Simulation summary

| Compound | Symmetry | System | Method | Remark | Result |
|---|---|---|---|---|---|
| Ca3MoO6 | R3 | - | DFT-r2SCAN | - | magnetic moment 0.00 μB per atom |
| Ti13P2S27 | P1 | - | HSE06+D3 | - | volume 17.9 Å³ per atom |
| Sc3Hf9AsTe23 | P31m | (0001) surface | DFT-r2SCAN | - | surface energy 0.06 J/m² |
| Zr3CuN | Cmcm | - | DFT-r2SCAN | - | density 7.04 g/cm³; energy above competing phases -26 meV/atom; cohesive energy 6.10 eV/atom; states at Fermi level 0.66 per eV per atom |
| W2O3(PO4)2 | P42/m | - | DFT-HSE06 | - | calculated least direct gap 4.18 eV |
| ReOsAlSi2 | I4mm | - | DFT-r2SCAN | - | magnetic moment 0.00 μB per atom |
| two-layer pseudowollastonite (CaSiO3) | C2/c | - | DFT-r2SCAN | without LO-TO splitting | highest zone-center phonon 1171 cm⁻¹ |
| PbHfGe4O12 | C2/m | - | r²SCAN+rVV10 | - | bulk modulus 223 GPa |
| BiMg2ScO6 | R3 | - | DFT-r2SCAN | - | shear modulus 75 GPa; Young's modulus 192 GPa |
| Rh2Ir2Cu | R-3m | - | DFT-r2SCAN | - | shear modulus 149 GPa; Young's modulus 382 GPa |
| ZnIn6Al2SnN10 | P1 | neutral N vacancy, N-rich | DFT-r2SCAN | - | formation energy 0.76 eV |
| SrOsAl4 | Pmma | - | DFT-r2SCAN | - | magnetic moment 0.00 μB per atom |
| Yb2TaN3 | C2/c | - | DFT-r2SCAN | - | volume 14.9 Å³ per atom |
| Y2Pd2O7 | Fd-3m | - | r²SCAN+rVV10 | - | bulk modulus 205 GPa |
| CsBiTe2 | P63/mmc | - | DFT-HSE06 | - | calculated least direct gap 1.90 eV; calculated band gap with spin-orbit coupling 0.87 eV |
| LiBe2BO4 | I-42m | - | DFT-r2SCAN | - | volume 6.9 Å³ per atom |
| MgZn3TeS3 | P3m1 | - | DD-RSH-CAM with spin-orbit coupling | - | calculated band gap 1.73 eV |
| NiZn15Si16P32 | P2 | - | DFT-r2SCAN | - | magnetic moment 0.00 μB per atom |
| Co5Rh16Ge7 | P4/mmm | - | DFT-r2SCAN | - | largest atomic moment 2.37 μB; magnetisation 0.50 T; size of the spin polarisation at Fermi level 5 %; lead of parallel spins over the best other order 44 meV per magnetic atom |
| TaNb2O3 | P4/mmm | - | DFT-PBEsol | - | formation energy -2.11 eV per atom |
| Cu7Ge | Fm-3m | - | DFT-r2SCAN | - | formation energy 0.01 eV per atom |
| BaZrAs2 | R-3m | - | DFT-r2SCAN | - | volume 27.0 Å³ per atom |
| Mn2InSbO6 | P-1 | - | r²SCAN+U | - | density 5.85 g/cm³ |
| MgPt2O4(OH)2 | P63/m | - | DFT-r2SCAN | - | density 4.79 g/cm³; energy above competing phases 74 meV/atom; cohesive energy 4.31 eV/atom |
| Nb6I13F | C2221 | - | r²SCAN+rVV10 | - | magnetic moment 0.00 μB per atom |
| Ni3Pt2In2Ga8 | R-3m | - | DFT-r2SCAN | - | magnetic moment 0.00 μB per atom |
| KBC7 | Pm | - | DFT-r2SCAN | - | mean surface energy of the equilibrium shape 0.58 J/m²; share of the equilibrium shape on its main form of face 82 %; flatness of the equilibrium shape 9.18; elongation of the equilibrium shape 1.05; sphericity of the equilibrium shape 0.45 |
| ReB2 | R-3m | - | DFT-r2SCAN | - | magnetic moment 0.00 μB per atom |
| Sc3RhS6 | Fdd2 | (100) surface, slab: large | the study of adsorption in HSE06 (starting from r²SCAN+rVV10's structures) | - | adsorption energy of H by HSE06 -0.63 eV |
| Li13CuZr7N14 | P3 | - | DFT-r2SCAN | - | magnetic moment 0.00 μB per atom |
| CaAu | Cmcm | - | DFT-r2SCAN | - | shear modulus 20 GPa; Young's modulus 54 GPa |
| Sc3B5O12 | Pmna | - | DFT-r2SCAN | - | shear modulus 122 GPa; Young's modulus 308 GPa |